(101)-oriented Ti2VIr3 surface (P4/mmm, tetragonal), 11.0 Å thin film | DFT (r2SCAN) | mean NN distance: 2.543 angstrom | film thickness measured between the outermost atomic centers: 10.26 angstrom | shortest interatomic distance: 2.355 angstrom
(010)-oriented ordered K0.5Na0.5C surface (Pnma, orthorhombic), 8.2 Å thin film | DFT (r2SCAN) | computed E_gap: 4.04 eV
La5PSb4 (I4/mmm), (001) surface, 15.9 Å film | hybrid DFT (HSE06) (remark: doubtful: it includes the strain energy of another functional's geometry) | γ_surf: 0.52 J m-2
FeNiSe4 (C2/m, monoclinic), 2D sheet, 2 monolayers | r²SCAN+rVV10 | magnetization M: 0.28 Bohr magnetons per atom
MgCu4P2, (001) film, about 9 Å thick (on the ordered crystal's own axes) | DFT (LDA) | density of states N(E) averaged over approximately E_F ± 0.2 eV: 0.164 states/eV per atom
Hf2Ti2Al3 (Cmmm, orthorhombic), neutral Hf on the Ti site (HfTi), relative to the pure elements, supercell of 28 atoms | DFT (PBEsol) | E_form: 0.04 eV
MgGe2I6 (P-1, triclinic), neutral vacancy on the Mg sublattice (VMg), relative to the pure elements, supercell of 36 atoms | DFT (LDA) (remark: doubtful: it includes the strain energy of another functional's geometry) | E_form: 4.50 eV
Li4BaAs2 (R-3m, rhombohedral) | HISS | computed lowest direct band-gap energy E_dir: 2.075 eV | direction-averaged hole mass m_h (harmonic mean): 0.409 m₀